compound & symmetry & case & functional & result \\
\hline
Sc$_2$TiZn$_3$ & #123 & - & HSEsol & DOS within ~0.2 eV of E$_F$ 0.580 states/eV per atom \\
Cr2Mn & - & (0001) film, about 12 Å thick ({111} on the underlying cubic axes) & LDA (VWN) & DOS within ~0.2 eV of E$_F$ 1.353 states/eV per atom \\
ZrCoSi(100) & #62 & 12.8 Å thick & HSE06 hybrid DFT & DOS within ~0.2 eV of E$_F$ 0.456 states/eV per atom \\
Au$_5$Sn$_4$ & #87 & - & HSE12 & DOS within ~0.2 eV of E$_F$ 0.334 states/eV per atom \\
W$_2$GeSi$_3$(001) & #11 & 7.9 Å thick & HSE03+SOC & DOS within ~0.2 eV of E$_F$ 0.397 states/eV per atom \\
Ta$_2$W$_5$(0001) & #166 & 19.3 Å thick & HSE06 hybrid DFT & DOS within ~0.2 eV of E$_F$ 0.477 states/eV per atom \\
FePt$_3$Ni$_4$(010) & #71 & 3.7 Å thick & PBEsol+SOC & DOS within ~0.2 eV of E$_F$ 1.614 states/eV per atom; largest local spin magnetic moment μ$_{spin}$ 3.145 μB; magnitude of the largest atomic orbital magnetic moment 0.094 μB \\
Y$_3$Au$_2$Ga(110) & #123 & 7.5 Å thick & r²SCAN+SOC & DOS within ~0.2 eV of E$_F$ 0.851 states/eV per atom \\